Simulation summary

A Li dopant on a Zn site (Li(Zn)) in InGaZnO₄ (P2/m, No. 10) (ordered rows of Ga and Zn, defect charge -1, Cs point symmetry) was studied in PBEsol at r2SCAN's lattice, where its mean distance from Li to 4 O neighbours (for the defect's Li) equals 1.980 Å.